1. free-standing (010) slab of nonpolar orthorhombic (Pbcn) HfO<sub>2</sub> with 8 cation layers, bare slab, Miller indices for a 4.9 × 5.7 × 5.2 Å cell: r2SCAN+rVV10 (remark: not checked against measurements) in-plane surface stress τ in the direction of the 4.90 Å cell vector (positive in tension) 1.08 N/m, surface stress perpendicular to the 4.90 Å cell edge (tensile positive) 3.43 N/m, absolute off-diagonal component of the surface stress tensor, with one axis along the 4.90 Å cell edge 4.55 N/m